Q: What does r2SCAN+rVV10 give for K2CaUS4 (space group P2/m)?
A: The CBM effective mass is 3.10 mₑ.